compound & system & theory & remark & log10 of the rate constant of crossing the barrier in s⁻¹ (from an intermediate, 100 °C) & log10 of the rate constant of crossing the barrier in s⁻¹ (from an intermediate, 200 °C) & log10 of the rate constant of crossing the barrier in s⁻¹ (from an intermediate, 300 °C) & log10 of the rate constant of crossing the barrier in s⁻¹ (from an intermediate, 400 °C) \\
\hline
hydroxylated monoclinic HfO2 (-111) with terminal and bridging OH densities of 2.3 and 2.3 nm⁻² respectively & reaction O-H* + SnBr4 → O-SnBr3* + HBr (first ligand exchange), computational cell spanning 1.31 nm^2 & transition-state theory on r²SCAN+rVV10 & this method missed its lab check on barriers; a lower path may exist; the products lie above the transition state & -1.2 & 1.8 & 3.7 & 5.1 \\